{"formula": "(101) MnAu4Ag surface", "sg": "P4/mmm, tetragonal", "case": "9.4 Å slab", "xc": "PBEsol", "remark": "not the ground state", "E_surf [J/m^2]": 1.43}
{"formula": "YCo2In", "sg": "Pmma", "case": "(001) surface, 21.2 Å film", "xc": "r²SCAN", "remark": "doubtful", "E_surf [J/m^2]": 0.87}
{"formula": "(010) CaLa2Zn surface", "sg": "Immm, orthorhombic", "case": "10.8 Å slab", "xc": "PET-OMat-S (machine-learned potential)", "E_surf [J/m^2]": 0.45}
{"formula": "(100) InAlAsSb surface", "sg": "Pmn2_1, orthorhombic", "case": "6.5 Å slab", "xc": "LDA", "remark": "doubtful: it includes the strain energy of another functional's geometry", "E_surf [J/m^2]": 0.63}